Computed values

The etch step (*Si)2(*SiCl)SiCl + HCl(g) → (*Si)2SiCl2 + *SiHCl (HCl breaking the Si-Si dimer bond) on Cl-terminated Si(100)-(2×1), one Cl per dimer atom (A = 1.18 nm² per surface cell) was studied in r2SCAN+rVV10, where its Si-Cl separation at the saddle point (bond formed in the reaction) equals 3.12 angstrom, its Si-H separation at the saddle point (bond formed in the reaction) equals 1.75 angstrom, its interatomic Cl-H distance in the activated complex (bond cleaved by the reaction) equals 1.81 angstrom, its Si-Si distance at the transition state, a bond that the reaction breaks equals 2.93 angstrom and its lower bound on the imaginary frequency of the transition state equals 701 cm-1.